Calculated properties

With DFT (PBE), we obtain for Bi2AuAgSr2 in P-6m2, #187 an energy of formation of -0.67 eV per atom.
With DFT (PBEsol), we obtain for Sn2CdPb3TeSe5 in Cmmm, #65 an energy of formation of -0.44 eV per atom.